First-principles data

Compound  Symmetry  Case  Functional  Remark  Result
densified amorphous SiO2 network  -  one HF molecule, at one cell's lowest site, centred 2.58 Å from the nearest atom of the undisturbed glass, closest contact H to O 1.66 Å  rev-vdW-DF2 on r2SCAN+rVV10 geometries  not checked against measurements; the glass is a bond-switching model  solution energy E_sol (gas-phase reference, negative = bound) -0.41 eV
AlOs  Pm-3m, no. 221  point defect N(i), most stable site, N next to 2 Al and 4 Os, N taken from NH3 with release of H2  PBEsol on rescaled r2SCAN geometries  not checked against measurements  E_sol (no ZPE) 2.15 eV; solution energy including r2SCAN zero-point energy 1.75 eV
an extra Ru atom in amorphous MgSiO3  -  charge 0, mean over cells' lowest sites  r²SCAN  not checked against measurements; a learned potential made the glass; the glass settled further in some cells  solution energy with respect to elemental bulk Ru 4.23 eV; solution energy (atomic Ru reference) -2.04 eV
Mo2C  Pbcn, no. 60  point defect Al(C), rich limits set by the pure elements or spontaneous vacancies, ignoring other compounds  optB86b-vdW on r2SCAN geometries  not checked against measurements  dissolution energy of Al from bulk Al (Mo-rich) 4.33 eV; dissolution energy of Al from bulk Al (C-rich) 4.89 eV
AlNi  Pm-3m, no. 221  point defect Ti(Al)  RPBE on r2SCAN geometries  not checked against measurements  defect formation energy of dissolved Ti, chemical potentials fixed by bulk Ti and bulk Al 0.37 eV
AlRu  Pm-3m, no. 221  He bound to the Ru vacancy, He next to 8 Al and 6 Ru, including the vacancy's formation, He taken from He gas, removed Ru referred to the pure element  RPBE on rescaled r2SCAN geometries  not checked against measurements  E_sol (no ZPE) 3.20 eV; solution energy including r2SCAN zero-point energy 3.28 eV
IrSi  Pnma, no. 62  point defect O(i), most stable site, O taken from O2 gas  PBEsol on rescaled r2SCAN geometries  not checked against measurements  E_sol (no ZPE) 0.10 eV; solution energy including r2SCAN zero-point energy 0.16 eV
Ti2N  P42/mnm, no. 136  F bound to the Ti vacancy, F next to 5 Ti and 2 N, including the vacancy's formation, F taken from F2 gas, removed Ti referred to the pure element  RPBE on rescaled r2SCAN geometries  not checked against measurements  E_sol (no ZPE) 0.07 eV; solution energy including r2SCAN zero-point energy 0.09 eV
an extra Zn atom in phosphosilicate glass with one P to eight Si  -  charge +2, Fermi level at mid-gap, mean over cells' lowest sites  DD-PBE0 on r2SCAN geometries  not checked against measurements; the glass is a bond-switching model  solution energy (atomic Zn reference) -0.56 eV
interstitial In in amorphous Si3N4  -  charge +1, Fermi level at mid-gap, mean over cells' lowest sites  DD-PBE0 on r2SCAN geometries  not checked against measurements; a learned potential made the glass; the guest binds to a flaw of the glass in some cells; the glass settled further in some cells  solution energy (atomic In reference) -0.91 eV
ZrN  Fm-3m  interstitial C, most stable site, C takes a site of N and pushes that atom out, C next to 1 N, host N displaced off the lattice sites, C taken from CH4 with release of H2  PBEsol on rescaled r2SCAN geometries  not checked against measurements  E_sol (no ZPE) 5.57 eV; solution energy including r2SCAN zero-point energy 5.03 eV
VSi2  P6222  H trapped at a vacancy of Si, H next to 2 V and 1 Si, including the vacancy's formation, H taken from H2 gas, removed Si referred to the pure element  RPBE on rescaled r2SCAN geometries  not checked against measurements  E_sol (no ZPE) 2.16 eV; solution energy including r2SCAN zero-point energy 2.20 eV
TiSi2  Fddd  interstitial Pt  optB86b-vdW on r2SCAN geometries  not checked against measurements  Pt defect formation energy (reference: elemental bulk Pt) 1.52 eV
interstitial Cu in amorphous Ge2As3Se5  -  charge +2, Fermi level at mid-gap, mean over cells' lowest sites  r²SCAN  not checked against measurements; a learned potential made the glass; the guest binds to a flaw of the glass in some cells; charge or spin leaves the guest in some cells  solution energy with respect to elemental bulk Cu 1.04 eV; solution energy (atomic Cu reference) -2.86 eV
Nb2O5 (amorphous)  -  one H2 molecule, at one cell's lowest site, centred 2.79 Å from the nearest atom of the undisturbed glass, closest contact H to O 2.54 Å  rev-vdW-DF2 on r2SCAN+rVV10 geometries  not checked against measurements; a learned potential made the glass  solution energy E_sol (gas-phase reference, negative = bound) -0.10 eV
organosilicate glass (SiCOH) with one methyl group to each Si (modelled as Si22C22O33H66)  -  one H2O molecule, at one cell's lowest site, centred 1.33 Å from the nearest atom of the undisturbed glass, closest contact H to O 1.87 Å  PBE0-D3(BJ) on r2SCAN+rVV10 geometries  not checked against measurements; the glass is a bond-switching model  solution energy E_sol (gas-phase reference, negative = bound) -0.54 eV
Si3N4 (amorphous)  -  one N2 molecule, at one cell's lowest site, centred 2.16 Å from the nearest atom of the undisturbed glass, closest contact N to N 2.33 Å  r2SCAN on r2SCAN+rVV10 geometries  not checked against measurements; a learned potential made the glass; for the intact gas, which may also react with the glass  solution energy E_sol (gas-phase reference, negative = bound) 2.80 eV
an extra La atom in organosilicate glass (SiCOH) with CH2 as a quarter of its bridges  -  charge +2, Fermi level at mid-gap, mean over cells' lowest sites  r2SCAN+rVV10 on r2SCAN geometries  not checked against measurements; the glass is a bond-switching model  solution energy with respect to elemental bulk La 0.45 eV; solution energy (atomic La reference) -3.77 eV
an extra Ir atom in amorphous HfSiO4  -  charge 0, mean over cells' lowest sites  HSE06 on r2SCAN geometries  not checked against measurements; a learned potential made the glass  solution energy (atomic Ir reference) -2.81 eV
TaC  Fm-3m  Ge on Ta's site  RPBE on r2SCAN geometries  not checked against measurements  defect formation energy of dissolved Ge, chemical potentials fixed by bulk Ge and bulk Ta 4.49 eV
interstitial Mg in amorphous SiBCN containing 8% H  -  charge +2, Fermi level at mid-gap, mean over cells' lowest sites  r²SCAN  not checked against measurements; the glass is a bond-switching model; the guest binds to a flaw of the glass in some cells; the glass settled further in some cells  solution energy with respect to elemental bulk Mg -0.74 eV; solution energy (atomic Mg reference) -2.45 eV
porous organosilicate glass (SiCOH) with two methyl groups to three Si (modelled as Si27C18O45H54)  -  one CH4 molecule, at one cell's lowest site, centred 2.9 Å from the nearest atom of the undisturbed glass, closest contacts H to H 2.53 Å and H to H 2.57 Å  r2SCAN+rVV10  not checked against measurements; the glass is a bond-switching model  solution energy E_sol (gas-phase reference, negative = bound) -0.27 eV; zero-point correction to the dissolution energy 0.04 eV
non-crystalline SiCN hydrogenated to 21 at.% H (cell formula Si46N32C26H28)  -  one Cl2 molecule, at one cell's lowest site, centred 1.57 Å from the nearest atom of the undisturbed glass, closest contact Cl to N 2.03 Å  rev-vdW-DF2 on r2SCAN+rVV10 geometries  not checked against measurements; the glass is a bond-switching model; for the intact gas, which may also react with the glass; the gas is partly an ion, which semilocal DFT favours  solution energy E_sol (gas-phase reference, negative = bound) 1.47 eV
an extra Na atom in amorphous Si4O5N2  -  charge +1, Fermi level at mid-gap, mean over cells' lowest sites  DD-PBE0 on r2SCAN geometries  not checked against measurements; a learned potential made the glass  solution energy (atomic Na reference) -2.66 eV
FSG (SiOF) with 7 at.% F (modeled as Si36F8O68)  -  one HCl molecule, at one cell's lowest site, centred 2.9 Å from the nearest atom of the undisturbed glass, closest contact H to F 2.32 Å  r2SCAN+rVV10  not checked against measurements; the glass is a bond-switching model  solution energy E_sol (gas-phase reference, negative = bound) -0.42 eV; zero-point correction to the dissolution energy 0.03 eV
Ni3Si  Pm-3m, no. 221  point defect F(i), most stable site, F next to 1 Si and 3 Ni, F taken from HF with release of H2  PBEsol on rescaled r2SCAN geometries  not checked against measurements  E_sol (no ZPE) 4.76 eV; solution energy including r2SCAN zero-point energy 4.73 eV
single Ga impurity atom in fluorosilicate glass (FSG) (SiOF) with 7% F  -  charge 0, mean over cells' lowest sites  r2SCAN+rVV10 on r2SCAN geometries  not checked against measurements; the glass is a bond-switching model  solution energy with respect to elemental bulk Ga 2.49 eV; solution energy (atomic Ga reference) -0.54 eV
TaSi2  P6222, no. 180  point defect Mn(Ta)  RPBE on r2SCAN geometries  not checked against measurements  defect formation energy of dissolved Mn, chemical potentials fixed by bulk Mn and bulk Ta 1.25 eV
Ta2C  P-3m1  interstitial W  optB86b-vdW on r2SCAN geometries  not checked against measurements  W defect formation energy (reference: elemental bulk W) 7.86 eV
Ni  Fm-3m, no. 225  one carbon atom captured by a single vacancy, ferromagnetic, C next to 6 Ni, including the vacancy's formation, C taken from CH4 with release of H2  PBEsol on rescaled RPBE geometries  not checked against measurements  E_sol (no ZPE) 3.35 eV; E_sol incl. RPBE ZPE 2.82 eV
interstitial Cu in amorphous Ru80P20  -  relaxed from the largest voids, mean over sites  RPBE on r2SCAN geometries  not checked against measurements; a learned potential made the glass  solution energy with respect to elemental bulk Cu 0.85 eV
Al2Cu  I4/mcm, no. 140  point defect Co(Cu), rich limits set by the pure elements or spontaneous vacancies, ignoring other compounds  RPBE on r2SCAN geometries  not checked against measurements  dissolution energy of Co from bulk Co (Cu-rich) -0.67 eV; dissolution energy of Co from bulk Co (Al-rich) -1.12 eV